Simulation summary

With HSE06 on r2SCAN geometries, we obtain for an extra Ir atom in amorphous GeSe (mean over cells' lowest sites) (remark: not checked against measurements; a learned potential made the glass) a transition level above valence band (+3/+1) of 0.33 eV and a transition level above valence band (+1/-1) of 0.73 eV.
With TASK on r2SCAN+rVV10 geometries, we obtain for 2H-MoS2:Te (P63/mmc, [Te] = 7.7×10²⁰ cm⁻³, 2.08% of S sites) (layered bulk, neutral dopants in a periodic supercell, undoped r2SCAN+rVV10 lattice parameters, without SOC) (remark: not checked against measurements) a number of free carriers per dopant in the host's bands of 0.00.